DFT results

With HSE06 hybrid DFT, we obtain for Sr2WRe2O12 (space group Pba2) a computed band gap Eg of 4.00 eV.